r2SCAN gives Cu3Au-type Ir$_{3}$Nb a field gradient Vzz (Ir) of -1.66 ×10²¹ V/m², a field gradient's asymmetry (Ir) of 0.00, a quadrupole coupling size (Ir) of 32.8 MHz and a highest NQR line (Ir) of 16.4 MHz.

r2SCAN gives Co$_{2}$MgTi (space group P4/mmm, #123) a mean spins by Hirshfeld partitioning (Co) of 1.07 μB.

r2SCAN with HSE06 band edges predicts that Nb on Sc's site in Sc11Nb3O24 (space group P1) (site 1a at 0.18 0.36 0.88) (remark: further charges may be stable) has a classical barrier to nonradiative capture (hole capture at charge +1) of 3.25 eV.

r2SCAN + spin-orbit coupling predicts that BaRh$_{2}$SbSn (space group P4/nmm, #129) has a magnetic anisotropy constant of 0.12 MJ/m³ and a magnetic anisotropy energy of 0.090 meV per magnetic atom.